[r2SCAN shifted to the HSE06 gap] Ga3In2O12Y3 garnet: lowest photon energy with direct absorption coefficient α_dir ≥ 10 μm⁻¹ = 5.59 eV, direct absorption coefficient at 589 nm = 0.00 per μm, ideal solar cell efficiency η (thickness L = 0.5 μm, direct absorption) = 0.0 %
[r2SCAN shifted to the HSE06 gap] K4O12PbU3 (#229): lowest photon energy with direct absorption coefficient α_dir ≥ 10 μm⁻¹ = 4.22 eV, direct absorption coefficient at 589 nm = 0.00 per μm, ideal solar cell efficiency η (thickness L = 0.5 μm, direct absorption) = 0.0 %
[r2SCAN+rVV10 shifted to the HSE06 gap] Rb2NaScAt6 (Fm-3m): lowest photon energy with direct absorption coefficient α_dir ≥ 10 μm⁻¹ = 3.34 eV, direct absorption coefficient at 589 nm = 0.00 per μm, ideal solar cell efficiency η (thickness L = 0.5 μm, direct absorption) = 4.2 %
[r2SCAN shifted to the HSE06 gap] Rb2KHoF6 (Fm-3m): lowest photon energy with direct absorption coefficient α_dir ≥ 10 μm⁻¹ = 9.32 eV, direct absorption coefficient at 589 nm = 0.00 per μm, ideal solar cell efficiency η (thickness L = 0.5 μm, direct absorption) = 0.0 %
[r2SCAN shifted to the HSE06 gap] Al2Ga3O12Y3 garnet: lowest photon energy with direct absorption coefficient α_dir ≥ 10 μm⁻¹ = 6.90 eV, direct absorption coefficient at 589 nm = 0.00 per μm, ideal solar cell efficiency η (thickness L = 0.5 μm, direct absorption) = 0.0 %
[r2SCAN shifted to the HSE06 gap] F6LiPuRb2 (#225): lowest photon energy with direct absorption coefficient α_dir ≥ 10 μm⁻¹ = 6.64 eV, direct absorption coefficient at 589 nm = 0.00 per μm, ideal solar cell efficiency η (thickness L = 0.5 μm, direct absorption) = 0.0 %
[r2SCAN+rVV10 shifted to the HSE06 gap] Cl6Cs2GdNa double perovskite: lowest photon energy with direct absorption coefficient α_dir ≥ 10 μm⁻¹ = 7.53 eV, direct absorption coefficient at 589 nm = 0.00 per μm, ideal solar cell efficiency η (thickness L = 0.5 μm, direct absorption) = 0.0 %
[r2SCAN+rVV10 shifted to the HSE06 gap] Br6NaPRb2 (#225): lowest photon energy with direct absorption coefficient α_dir ≥ 10 μm⁻¹ = 3.17 eV, direct absorption coefficient at 589 nm = 0.00 per μm, ideal solar cell efficiency η (thickness L = 0.5 μm, direct absorption) = 3.5 %
[r2SCAN shifted to the HSE06 gap+SOC] Tl4PbU3O12 (Im-3m): lowest photon energy with direct absorption coefficient α_dir ≥ 10 μm⁻¹ = 3.95 eV, direct absorption coefficient at 589 nm = 0.00 per μm, ideal solar cell efficiency η (thickness L = 0.5 μm, direct absorption) = 2.1 %
[r2SCAN shifted to the HSE06 gap] BaCaHfO6Zr (#216): lowest photon energy with direct absorption coefficient α_dir ≥ 10 μm⁻¹ = 5.92 eV, direct absorption coefficient at 589 nm = 0.00 per μm, ideal solar cell efficiency η (thickness L = 0.5 μm, direct absorption) = 0.0 %
[r2SCAN+rVV10 shifted to the HSE06 gap] Na6MgBr8 (Fm-3m): lowest photon energy with direct absorption coefficient α_dir ≥ 10 μm⁻¹ = 6.30 eV, direct absorption coefficient at 589 nm = 0.00 per μm, ideal solar cell efficiency η (thickness L = 0.5 μm, direct absorption) = 0.0 %
[r2SCAN+rVV10 shifted to the HSE06 gap] Cl6Fr2GdLi (#225): lowest photon energy with direct absorption coefficient α_dir ≥ 10 μm⁻¹ = 7.33 eV, direct absorption coefficient at 589 nm = 0.00 per μm, ideal solar cell efficiency η (thickness L = 0.5 μm, direct absorption) = 0.0 %